HLE17 run on PtSe₂Br₂ (C2/m, No. 12), ultrathin sheet, 1 layer finished: calculated band gap = 0.62 eV
optB88-vdW run on Ca₂RuCuO₆ (R3, No. 146) finished: calculated band gap = 0.00 eV